{"compound": "InGaAlP3(11-20) surface", "space_group": "P3m1", "system": "film 4.0 angstroms in thickness", "method": "PBEsol", "valence band maximum below the vacuum level [eV]": 5.7}
{"compound": "Cd2AsCl(11-20) surface", "space_group": "P3m1", "system": "film 4.4 angstroms in thickness", "method": "r2SCAN+D3(BJ)", "valence band maximum below the vacuum level [eV]": 5.7}
{"compound": "scheelite SrWO4", "space_group": "I41/a", "system": "(001) surface, 8.9 Å film", "method": "HSE06@PBE", "valence band maximum below the vacuum level [eV]": 8.4}
{"compound": "InSbSTe2", "space_group": "R3m", "system": "2D slab, 2L", "method": "MS2", "remark": "doubtful", "valence band maximum below the vacuum level [eV]": 5.9}
{"compound": "In2GaSb3(11-20) surface", "space_group": "P3m1", "system": "film 6.8 angstroms in thickness", "method": "PBEsol", "valence band maximum below the vacuum level [eV]": 4.6}
{"compound": "YNaOS(11-20) surface", "space_group": "P3m1", "system": "film 6.4 angstroms in thickness", "method": "PBE", "valence band maximum below the vacuum level [eV]": 4.7}
{"compound": "LuTlAsCl", "space_group": "R3m", "system": "2D slab, 1L", "method": "LDA", "remark": "doubtful", "valence band maximum below the vacuum level [eV]": 5.2}
{"compound": "niningerite (magnesium sulfide)", "system": "(001)-oriented surface, film 15.7 angstroms in thickness", "method": "PBE", "valence band maximum below the vacuum level [eV]": 5.5}
{"compound": "rhombohedral BiAlO3(11-20) surface", "system": "film 8.0 angstroms in thickness", "method": "PBEsol", "valence band maximum below the vacuum level [eV]": 5.7}
{"compound": "ordered Ge0.4Si0.6(100) surface", "space_group": "C2/m", "system": "slab thickness 9.8 Å, H-passivated", "method": "RPBE", "valence band maximum below the vacuum level [eV]": 4.5}
{"compound": "beta-germanium nitride(0001) surface", "space_group": "P63/m", "system": "film 7.7 angstroms in thickness", "method": "PBE0@PBE", "valence band maximum below the vacuum level [eV]": 7.2}
{"compound": "4H-cadmium iodide", "system": "2D slab, 3L", "method": "LDA", "valence band maximum below the vacuum level [eV]": 6.3}
{"compound": "magnesium oxide", "system": "(110)-cut slab, thickness ≈ 10 Å", "method": "PBE", "valence band maximum below the vacuum level [eV]": 4.7}
{"compound": "zinc oxide(11-20) surface", "system": "film 9.9 angstroms in thickness", "experimental value": "ZnO (P63mc): ionisation energy = 7.82 eV (photothreshold)", "method": "PBE", "valence band maximum below the vacuum level [eV]": 6.1}
{"compound": "BiSb3Te6", "system": "neutral Te vacancy (site 6 of 6) in a sheet, cell size N_atoms = 20", "method": "LDA", "valence band maximum below the vacuum level [eV]": 4.9}
{"compound": "yttrium oxide(0001) surface", "space_group": "R-3c", "system": "film 7.5 angstroms in thickness", "method": "LDA", "valence band maximum below the vacuum level [eV]": 4.6}